Simulation summary

In7P5As2 (R3m), +2.4% uniaxial strain along [0001] by MACE-MPA-0 (machine-learned potential) -> volume 27.8 Å³/atom